* anatase-type O2Sn: r2SCAN+rVV10 E_f -1.85 eV atom⁻¹; vs expt.: O2Sn (tetragonal, P42/mnm): formation enthalpy -580.7 kJ/mol, or -2.006 eV/atom (298 K)
* Al2CoIr (I4/mmm): revTPSS E_f -0.77 eV atom⁻¹
* Bi2S7Sr2 (Imma): DFT-PBEsol E_f -0.77 eV atom⁻¹
* PbSe2TeZn2 (P3m1): SevenNet-l3i5 (machine-learned potential) E_f -0.50 eV atom⁻¹
* MgAlInSnO6 (R3): RPA@r2SCAN E_f -2.47 eV atom⁻¹
* ordered In0.625Ga0.375N (C2/m): DFT (LDA) (remark: doubtful: it includes the strain energy of another functional's geometry) E_f -0.09 eV atom⁻¹
* CoCuRhTa (F-43m): DFT (LDA) E_f -0.27 eV atom⁻¹
* Sb2STe2 (P2/m): PBEsol+D3(BJ) (remark: doubtful: it includes the strain energy of another functional's geometry) E_f -0.14 eV atom⁻¹